Simulation summary

GGA-PBE predicts that the (100) surface of Nb2CTe (space group Imm2) (9.6 Å film) has a work function of 4.29 eV. GGA-PBE gives the (010) surface of PdAuSn8 (space group C222) (11.6 Å film) a work function of 3.87 eV. GGA-PBE predicts that a (10-11)-oriented surface of 3R-CaSi2 (film 12.9 angstroms in thickness) has a work function of 3.90 eV. BLYP predicts that a (010)-oriented surface of Ag1 Cu2 Ni1 (space group No. 11) (film 7.9 angstroms in thickness) has a work function of 4.12 eV. GGA-PBEsol predicts that a (010)-oriented surface of Bi3 Sb1 Se2 Te4 (space group No. 8) (film 6.4 angstroms in thickness) has a work function of 4.40 eV. PBE+D3(BJ) gives an atomically thin sheet of Pd1 S6 Ta2 (space group No. 12) (1L nanosheet) a work function of 5.48 eV. GGA-PBE gives an I dopant on a S site (I_S) (next to 1 Pt and 2 Zr) in a sheet of Pt1 S2 Se2 Zr1 (doped with 25% iodine) (remark: doubtful) a work function of 5.22 eV. BLYP predicts that a thin (0001)-oriented layer of Ru (thickness ~11 Å, Mo replacing the outermost Ru atoms) has a work function of 4.62 eV. r²SCAN gives the (100) surface of epsilon-Ag3Sn (space group Pmmn) (11.9 Å film) a work function of 4.46 eV. PBE+D3(BJ) gives an atomically thin sheet of Hf1 Se2 Sn1 Te2 (space group No. 6) (1L nanosheet) (remark: doubtful) a work function of 5.23 eV. GGA-PBEsol predicts that a (110)-oriented surface of Mo3 Ta2 W2 (space group No. 12) (film 13.1 angstroms in thickness) has a work function of 4.56 eV. GGA-PBEsol gives the (100) surface of PdNiGe2 (space group Pmn21) (3.5 Å film) a work function of 4.87 eV.